First-principles data

Task: estimate the optB88-vdW//rev-vdW-DF2 result for the reaction chd* → cyclo[CH2CHCHCHCHCH]* + H* on Rh(111) precovered with 7.9 CO per nm² (1.01 nm² cell, chd: 1,3-cyclohexadiene) (remark: the same calculation in rev-vdW-DF2 missed its lab check on clean surfaces' barriers; the clean surface's value is doubtful).
Answer: TS energy shift, covered minus clean surface, gas-referenced 0.59 eV

Task: estimate the DFT-r2SCAN result for N_O-Sc_Hf in monoclinic hafnium(IV) oxide (in its lowest form at each charge) (remark: the pair may not be bound; its two charges lie on unlike sites or axes; not checked against measurements).
Answer: trap level Et − Ev (+/2-) 1.33 eV, ∂(ε(+1/-2) − E_VBM)/∂P 7 meV/GPa and pressure dependence of the (+1/-2) level depth below EC, d(EC − ET)/dP -2 meV/GPa

Q: What does HSE06 ΔSCF on r2SCAN+rVV10 geometries give for an O atom (bonded to C and Ti; one of 2 alike) of intact adsorbed Ti(OiPr)4 on amorphous Al2O3 with 7.2 OH per nm² (coverage 0.45 per nm²) (remark: not checked against measurements; one small patch, and a learned potential made the glass; the surface is metastable, as it has a lower form; a bond of the surface opens)?
A: The ΔEB(O 1s) relative to O bonded to C and Ti in the free TTIP molecule is 0.40 eV.

Q: What does r2SCAN+rVV10 on rescaled r2SCAN geometries give for the V_C–P complex in hexagonal Ti2AlC (P6_3/mmc, No. 194) (remark: not checked against measurements)?
A: The log₁₀(N_vac/N_host) for a trapped P fraction of 0.5 at T = 100 °C is -22.7, the log₁₀(N_vac/N_host) for a trapped P fraction of 0.5 at T = 400 °C is -12.5 and the log₁₀(N_vac/N_host) for a trapped P fraction of 0.5 at T = 800 °C is -7.7.

Task: estimate the HSE06 on r2SCAN geometries result for an O atom (bonded to 1 In, 1 Ga and 1 Zn; 3.13 Å from the defect) at an O vacancy with one H 2.8 Å away (charge -1; as H on metal; the missing O was bonded to 2 Ga and 2 Zn; the metals nearest to the vacant site are Ga at 1.5 Å, Ga at 1.6 Å, Zn at 2.5 Å, Zn at 2.8 Å and Ga at 3.6 Å) in low-density amorphous structure of InGaZnO4 at 5.24 grams per cubic centimetre (remark: such values missed their lab check; a learned potential made the glass; metals trap two of the electrons, and in HSE06 such forms are almost never as stable as charge +1).
Answer: C_Q(¹⁷O) -5.82 MHz

Task: estimate the DFT-PBEsol result for the band of the bend of CH bonded to two C and Ru (mixed with the C-C stretch of CH bonded to two C and Ru; the 4th highest in wavenumber of 5 such; 2 modes per cell) at the reacting site before the step O-Ru(C5H5)* + HCOOH → O-Ru(O2CH)* + CpH (earlier: RuCp2 binds at O-H and loses Cp as CpH) on (101) surface of α-cristobalite SiO2 with 4.9 Q³ silanols/nm² (1.6 nm² cell) (remark: not checked against measurements; rough, from few k-points).
Answer: total in-plane IR intensity per cell (both components added) 18 km/mol

Task: estimate the ωB97X-D3(BJ) result for the gas-phase proton-transfer reaction SiH2I2 + (CH3)2NNH2 → SiH2INHN(CH3)2 + HI.
Answer: Si-N distance (new bond, first product) 1.70 Å, Si–N Mayer bond order in the first product (new bond) 1.21, first product's Hirshfeld charge on silicon 0.33 e, length of the newly formed H–I bond in the second product 1.61 Å and Mayer bond order between the newly bonded H and I atoms in the second product 0.99

Task: estimate the r2SCAN+rVV10 result for wurtzite Zn0.67Mg0.33O with aluminum substituted on 12.5% of cation sites and a compensating cation-vacancy concentration of 6.25% of cation sites (stress-free, one quasi-random Zn23Mg16Al6O48 cell, lowest unconstrained path found for polarization reversal in 48 formula units) (remark: not checked against measurements).
Answer: polarization switching barrier 17.9 meV per formula unit

Task: estimate the DD-PBE0 on HSE06 geometries result for Zr_Al-N_i in 2H-aluminium nitride (charge -1, spin 1/2, about C1 symmetry, nucleus: Zr with 5 N at 2.04 to 2.13 Å, part of the defect, 2.04 Å from the atom with the most spin) (remark: this charge is never the stable one; the isotropic part is numerically unsure by about 3 MHz; the isotropic part lacks core polarization).
Answer: ⁹¹Zr isotropic hyperfine coupling constant 19.9 MHz

Q: What does RPBE give for ordered Li-for-Cu substitution (1 per 16 Cu sites) in copper (Fm-3m, No. 225) (neutral Cu15Li cell of symmetry Im-3m, in tension along [110], other stresses relaxed)?
A: The true stress σ at a tensile strain of 10% is 3.64 GPa.

Task: estimate the DFT-HSE06 result for an O atom (bonded to 1 H at 1.00 Å, 1 Al at 1.84 Å and 1 Ga at 1.93 Å; bonded to the added H; 0.8 Å into the amorphous Al2O3 from the interface at the Ga face (0001) of GaN) at an O vacancy with added 2 H (charge +4; 1.7 Å into the amorphous Al2O3 from the interface at the Ga face (0001) of GaN) in a stack of Al2O3 film on the GaN(0001) substrate (remark: one small model of the interface; the glass has partly ordered; includes a wider rearrangement of the stack; the passivant doesn't stay bonded at the defect).
Answer: ground-state intrinsic atomic orbital (IAO) charge on the oxygen atom -0.73 e

Q: What does r2SCAN + one-dimensional multiphonon theory with HSE06 coupling give for Na on Zn's site next to a vacancy of O in wurtzite ZnO (P63mc) (net spin 0 μB at charge +1 and 1 μB at charge 0) (remark: one charge is never the lowest (negative U); one charge would lose its carrier to a band; other routes probably dominate; such values missed their lab check badly, and real capture can be far faster)?
A: The direct MPE electron capture cross section at 300 K (initial charge +1) is 1e-17 cm².

Q: What does ωB97M-V/SMD//B3LYP-D4 give for TS2 for aqueous cleavage of the Si-Si bond of Si(SiH3)(OH)2-SiH3 (silicon cluster model) by OH⁻ (2 further explicit waters, etchant at 1 mol/L, associative path; at this point: Si-Si breaks)?
A: The Wiberg bond index (WBI) for the Si-Si bond to the departing group is 0.36, the charge of the central Si in Knizia's intrinsic atomic orbital scheme is 1.41 e and the q_IAO(leaving Si) is -0.15 e.

Task: estimate the PBEsol on r2SCAN geometries result for Si on Al's site (3.1 Å into the amorphous Al2O3 from the electrode's outer plane; nearest its centre are Si at 0.0 Å, O at 1.6 Å and O at 1.6 Å) in a stack of amorphous Al2O3 between W(110) electrodes with 6.2 more O per nm² (remark: atoms' shifts narrowly missed their lab check; one small model of the interface; the stack has a lower, rebuilt form; includes a wider rearrangement of the stack).
Answer: initial-state Al 2p XPS shift produced by the defect at a single atomic site 3.1 Å from its center 0.14 eV, defect-induced O 1s XPS binding energy shift in the initial-state approximation for the one atom of the lower-valued of 2 types located 3.1 Å from the center of the defect 0.22 eV, initial-state O 1s core-level shift (CLS) in binding energy due to the defect for a single atom at 3.1 Å from its centre (higher in value of 2 inequivalent sites there) 0.32 eV, initial-state O 1s XPS shift produced by the defect at a single atomic site 3.2 Å from its center -0.58 eV, initial-state Al 2p XPS shift produced by the defect at a single atomic site 3.2 Å from its center 0.11 eV and initial-state Al 2p XPS shift produced by the defect at a single atomic site 3.3 Å from its center 0.31 eV

Task: estimate the HISS result for As_Si-As_Si in c-elemental silicon (net spin 0 μB at charge +2 and 1 μB at charge +1) (remark: the pair isn't bound at some charges; such values missed their lab check).
Answer: vertical photoluminescence energy for electron capture at charge +2 0.44 eV, vertical defect-to-conduction-band transition energy, initial charge +1 0.96 eV, vertical transition energy for radiative hole capture, initial charge state +1 0.46 eV and vertical photoionisation energy for hole release from charge state +2 0.97 eV

Q: What does transition-state theory on r2SCAN+rVV10 give for an isolated Mo adatom on Au(111) under 3% biaxial compressive strain (remark: not checked against measurements; the adatom is metastable, as it's lower once it enters or rearranges the surface; only a scale, as the barrier is under 3 kT)?
A: The per-path rate constant for hopping in the lowest-barrier direction at 25 °C is 6e+11 s⁻¹, the per-path rate constant for hopping in the lowest-barrier direction at 100 °C is 7.4e+11 s⁻¹, the per-path rate constant for hopping in the lowest-barrier direction at 250 °C is 9.5e+11 s⁻¹ and the per-path rate constant for hopping in the lowest-barrier direction at 400 °C is 1.1e+12 s⁻¹.

Q: What does B2GP-PLYP-D3(BJ)//ωB97X-D3(BJ) give for the gas-phase dissociative electron attachment e⁻ + Co(CO)2(NO)(py) → Co(CO)(NO)(py)⁻ + CO (py: pyridine) (remark: not checked against measurements; the double hybrid and the other functionals disagree)?
A: The thermochemical reaction threshold ΔE(0 K) is 1.31 eV.

Q: What does DFT (LDA) give for wurtzite AlN with Zn on 8.33% of the cation sites and Zr on 8.33% of the cation sites ((0001) film at -2% biaxial strain, one quasi-random Al40Zn4Zr4N48 cell, lowest unconstrained path found for polarization reversal in 48 formula units) (remark: not checked against measurements)?
A: The polarization switching barrier is 94.6 meV per formula unit.

Task: estimate the r2SCAN on r2SCAN+rVV10 geometries result for the reaction S-S + CH3OH → S-OCH3 + H-S of one molecule with one S-S bond in a-GeS2 (at one 2.06 Å bond picked for a low transition state, with the attacked S bonded to 1 S and 1 Ge, and the leaving S to 1 S and 1 Ge at an angle of 100° to the bond) (remark: not checked against measurements; a learned potential made the glass).
Answer: initial-state energy (molecule next to the bond) referenced to the free gas and the bare glass -0.31 eV

Q: What does DD-PBE0 on HSE06 geometries give for F_O-Si_Zr in monoclinic zirconium(IV) oxide (P2_1/c, No. 14) (charge 0, spin 1/2, on the O site with 4 Zr at a mean 2.21 Å, about C1 symmetry, nucleus: Si with 3 O at 1.66 to 1.68 Å, part of the defect and with the most spin) (remark: this charge is never the stable one)?
A: The Voronoi atomic spin population ρ is 0.606 electrons.

Task: estimate the r2SCAN+rVV10//rev-vdW-DF2 result for CH3 adsorbed on Al-terminated Ni2Al3(10-11) (remark: the same calculation in rev-vdW-DF2 missed its lab check on binding energies).
Answer: Gibbs adsorption energy within the harmonic approximation at 200 °C and 10 Pa -1.36 eV, Gibbs adsorption energy within the harmonic approximation at 300 °C and 10 Pa -1.14 eV and Gibbs adsorption energy within the harmonic approximation at 400 °C and 10 Pa -0.91 eV

Q: What does a collision-limit estimate on ωB97M-V//PBE0-D3(BJ) give for the gas-phase reaction LaCp2H → LaCp2 + H (remark: not checked against measurements)?
A: The upper limit of log10 k∞ (k∞ in s⁻¹) at 200 °C is -16.0, the upper limit of log10 k∞ (k∞ in s⁻¹) at 300 °C is -10.3 and the upper limit of log10 k∞ (k∞ in s⁻¹) at 400 °C is -6.2.

Q: What does r2SCAN on HSE06 geometries give for Au on Ge's site in rutile GeO2 (P42/mnm) (charge -1, spin 1, about D2h symmetry)?
A: The summed spin population Σρ(Au) is 1.00 electrons, the summed spin population Σρ(Ge) is 0.04 electrons and the summed spin population Σρ(O) is 0.96 electrons.

Q: What does rev-vdW-DF2//r2SCAN+rVV10 give for the reaction Zr* + N2H4(g) → Zr(N2H4)* at a top Zr atom (originally bonded to 6 F; already out on the surface, 6.4 Å from its lattice site) on F-terminated m-ZrO2(-111) (18.0 F nm⁻²) (in a rebuilt form of the surface, 1.33 nm² cell) (remark: not checked against measurements; a state may be metastable; includes a rearrangement of the surface; the surface has many rebuilt forms, and lower ones may exist; the surface is metastable, as it has a lower form)?
A: The energy of reaction for ligand uptake is -1.12 eV.